| Crystal | Symmetry | Case | measured | Functional | Remark | Result |
|---|---|---|---|---|---|---|
| trigonal VTaHf5C3 | No. 156 | - | - | HSE | doubtful: it includes the strain energy of another functional's geometry | E_f -0.54 eV/atom |
| rhombohedral Bi2PS | No. 166 | - | - | SCAN | - | ⟨v_F⟩ 8.852 10⁵ m/s |
| rhombohedral silver indium disulfide | No. 166 | - | - | DFT-LDA | - | electronic density of states near the Fermi level (within about 0.2 eV) 0.172 states/eV per atom; ⟨v_F⟩ 3.148 10⁵ m/s |
| monoclinic BiSn2TeSe3 | No. 5 | - | - | r²SCAN | - | E_f -0.31 eV/atom |
| cubic Cr3Ge | No. 223 | -1.5% biaxial strain parallel to (111) | unstrained Cr3Ge (A15, Pm-3n): band gap 0 eV (a metal, no gap) | MS-B86bl | - | calculated energy band gap 0.00 eV |
| monoclinic ordered AlTa0.5Nb0.5O4 | No. 8 | (100)-plane biaxial strain: -3%, cell clamped out of plane | - | GGA-PBEsol | - | CBM effective mass 1.45 mₑ |
| monoclinic BiNiLaBaO6 | No. 8 | - | - | GGA-PBEsol | - | calculated energy band gap 0.00 eV |
| orthorhombic TaTiGe2Si2 | No. 22 | - | - | PET-OMat-S (machine-learned potential) | without LO-TO splitting | top zone-centre optical mode 364 cm⁻¹ |